DFT results

Task: estimate the PBEsol+D3(BJ) result for Bi$_{2}$SOTe (space group I$\bar{4}$m2).
Answer: theoretical band gap E$_{g}$ 0.00 eV

Task: estimate the DFT-PBEsol result for the (11$\bar{2}$0) surface plane of RuNi (space group P3m1) (3.9 Å thick).
Answer: DOS within ~0.2 eV of E$_{F}$ 1.708 states/eV per atom, spin polarisation of the electronic states near the Fermi level -19.74 % and largest local spin magnetic moment μ$_{spin}$ 0.707 μB